Computed values

compound  space group  case  method  result
CuO  P42/mmc  (101) surface, 7.6 Å film  r2SCAN  electronic density of states near the Fermi level (within about 0.2 eV) 0.676 states/eV per atom
RuPt  Pmn21, orthorhombic  (100) surface, 8.2 Å film  optB88-vdW  electronic density of states near the Fermi level (within about 0.2 eV) 1.458 states/eV per atom
TiVO4  Cmmm  (010) surface, 6.5 Å film  LDA  electronic density of states near the Fermi level (within about 0.2 eV) 0.332 states/eV per atom; spin polarisation near the Fermi level 96.14 %; max. atomic spin moment m_s 0.914 μB
TaMo  -  thin film exposing the (010) face, about 14 Å thick ({110} on the underlying cubic axes), with W for the outermost Ta  PBEsol  electronic density of states near the Fermi level (within about 0.2 eV) 0.658 states/eV per atom